{"formula": "AlN(0001), with NH2 on three in four of the top Al atoms and NH3 on the rest", "case": "reaction Mo(PhEt)2 → Mo(PhEt)* + PhEt (Mo(PhEt)2 = bis(ethylbenzene)molybdenum), 1.00 nm² cell, gas at 10 Pa", "xc": "transition-state theory on optB88-vdW//r2SCAN+rVV10", "remark": "r2SCAN+rVV10 missed its lab check on sticking probabilities; a higher saddle may lie on the way; a lower path may exist; a structure isn't fully relaxed; an unconfirmed saddle; from a constrained structure, not a true saddle; the polar slab has an unscreened field", "log10 of the reaction probability per collision (250 °C)": -12.3}
{"formula": "bare Cu(100)", "case": "reaction Ru(EtCp)2 → C14H17Ru* + H* (by C-H scission; Ru(EtCp)2 = bis(ethylcyclopentadienyl)ruthenium) at a full inhibitor layer of butanethiol (bound by BuSH → C4H9S* + ½ H2; 5.9 per nm²), less one molecule per cell,, 1.01 nm² cell, gas at 10 Pa", "xc": "transition-state theory on rev-vdW-DF2//r2SCAN+rVV10", "remark": "not checked against measurements; a higher saddle may lie on the way; the reference layer relaxed to a lower form; with estimated vibrations", "log10 of the reaction probability per collision (250 °C)": -22.3}
{"formula": "amorphous HfO2 surface with an OH density of 6.7 nm⁻²", "case": "reaction OH* + OctPO3H2 → C8H18O3P* + H2O (with further changes of bonds; OctPO3H2 = octylphosphonic acid), 2.39 nm² supercell, gas pressure 10 Pa", "xc": "transition-state theory on ωB97M-V//r2SCAN+rVV10", "remark": "r2SCAN+rVV10 missed its lab check on sticking probabilities; a lower path may exist; no saddle was found; one patch of a glass that a learned potential made; with estimated vibrations", "log10 of the reaction probability per collision (250 °C)": 0.0}
{"formula": "bare tungsten(110)", "case": "reaction [C6H5O3P]H* + Hf(NMe2)4 → [C6H5O3P]Hf(NMe2)3* + HNMe2 (Hf(NMe2)4 = tetrakis(dimethylamido)hafnium) at a full inhibitor layer of phenylphosphonic acid (bound by PhPO3H2 → PC6H6O3* + ½ H2; 2.0 per nm²), 1.48 nm² supercell, gas pressure 10 Pa", "xc": "transition-state theory on r2SCAN+rVV10", "remark": "not checked against measurements; an upper limit; with estimated vibrations", "log10 of the reaction probability per collision (250 °C)": 0.0}
{"formula": "bare molybdenum(110)", "case": "reaction MoCl5 → MoCl4* + Cl* at a full inhibitor layer of phenylphosphonic acid (bound by PhPO3H2 → PC6H6O3* + ½ H2; 2.0 per nm²), 1.54 nm² supercell, gas pressure 10 Pa", "xc": "transition-state theory on r2SCAN+rVV10", "remark": "not checked against measurements; each molecule is taken to wait as the bound ion; from a constrained structure, not a true saddle; the inhibitors move aside, over an unknown barrier; with estimated vibrations", "log10 of the reaction probability per collision (400 °C)": 0.0}
{"formula": "bare TiN(100) slab", "case": "reaction Mo(MeCp)(CO)2(NO) → O* + C8H7MoNO2* (Mo(MeCp)(CO)2(NO) = dicarbonyl(methylcyclopentadienyl)(nitrosyl)molybdenum) at a full inhibitor layer of aniline (bound by aniline → C6H6N* + ½ H2; 4.5 per nm²), 1.78 nm² supercell, gas pressure 10 Pa", "xc": "transition-state theory on rev-vdW-DF2//r2SCAN+rVV10", "remark": "not checked against measurements; from a constrained structure, not a true saddle; with estimated vibrations", "log10 of the reaction probability per collision (250 °C)": -42.0}
{"formula": "bare cobalt(0001)", "case": "reaction Mo(PhEt)2 → Mo(PhEt)* + PhEt* (Mo(PhEt)2 = bis(ethylbenzene)molybdenum), 1.47 nm² supercell, gas pressure 10 Pa", "xc": "transition-state theory on r2SCAN+rVV10", "remark": "this method missed its lab check on sticking probabilities; a structure isn't fully relaxed; from a constrained structure, not a true saddle; with estimated vibrations", "log10 of the reaction probability per collision (250 °C)": 0.0}
{"formula": "amorphous MoO3 with 4.1 OH/nm² (model of the native oxide on Mo)", "case": "reaction O-H* + MoO2Cl2 → O-MoO2Cl* + HCl at a full inhibitor layer of pyridine (bound by pyridine → C5H4N* + H*; 2.0 per nm²), less one molecule per cell,, 1.46 nm² supercell, gas pressure 10 Pa", "xc": "transition-state theory on HSE06-D3(BJ)//r2SCAN+rVV10", "remark": "not checked against measurements; a lower path may exist; from a constrained structure, not a true saddle; one patch of a glass that a learned potential made; the constraint may raise the top; with estimated vibrations", "log10 of the reaction probability per collision (400 °C)": -7.1}
{"formula": "a-Si3N4 with an areal density of 4.3 per nm² for NH2 and 4.3 per nm² for NH", "case": "reaction [C5H7O2]* + Ru(cymene)(chd) → [C5H7O2]Ru(cymene)* + chd (Ru(cymene)(chd) = (1,3-cyclohexadiene)(p-cymene)ruthenium) at a full inhibitor layer of acetylacetone (enol) (bound by Hacac + NH2* → C5H7O2* + NH3; 3.4 per nm²), 1.16 nm² supercell, gas pressure 10 Pa", "xc": "transition-state theory on optB88-vdW//r2SCAN+rVV10", "remark": "not checked against measurements; its edge-sharing tetrahedra may be unusually reactive; no saddle was found; one patch of a glass that a learned potential made; the products lie above the transition state; the slab has a lower form; with estimated vibrations", "log10 of the reaction probability per collision (250 °C)": -20.1}
{"formula": "amorphous SiO2 surface with an OH density of 4.1 nm⁻²", "case": "reaction [C8H17O3P]H* + MoCl5 → [C8H17O3P]MoCl4* + HCl at a full inhibitor layer of octylphosphonic acid (bound by OctPO3H2 + OH* → PC8H18O3* + H2O; 4.1 per nm²), 1.45 nm² supercell, gas pressure 10 Pa", "xc": "transition-state theory on r2SCAN+rVV10", "remark": "not checked against measurements; a higher saddle may lie on the way; no saddle was found; one patch of a glass that a learned potential made; the products lie above the transition state; the slab has a lower form; with estimated vibrations", "log10 of the reaction probability per collision (400 °C)": -11.3}
{"formula": "amorphous Al2O3 with 7.2 × 10¹⁴ F atoms/cm²", "case": "reaction Mo(PhEt)2 → Mo(PhEt)* + PhEt (Mo(PhEt)2 = bis(ethylbenzene)molybdenum), 2.22 nm² supercell, gas pressure 10 Pa", "xc": "transition-state theory on optB88-vdW//r2SCAN+rVV10", "remark": "r2SCAN+rVV10 missed its lab check on sticking probabilities; a higher saddle may lie on the way; a lower path may exist; a structure isn't fully relaxed; one patch of a glass that a learned potential made; the saddle covers only part of the step; the slab has a lower form", "log10 of the reaction probability per collision (250 °C)": -12.6}